Simulation summary

[DFT (LDA)] Co at the grain boundary of a Σ3 (112)[1-10] symmetric tilt bicrystal of fcc Ir, substitutional solute on the Ir site, 1.38 atoms nm⁻²: magnetic moment of the Co solute = 1.01 μB
[DFT-r2SCAN] symmetric Σ7 (321)[-111] tilt grain boundary in NiAl (CsCl structure) decorated with Co on Ni sites, solute coverage 3.26 atoms/nm² (remark: the functionals differ on the solute's moment): magnetic moment of the Co solute = 1.02 μB
[DFT-r2SCAN] Σ5 (210)[001] symmetric tilt GB in CsCl-type RuAl with Co on Al sites, solute coverage 2.51 atoms/nm² (remark: the functionals differ on the solute's moment): magnetic moment of the Co solute = 2.09 μB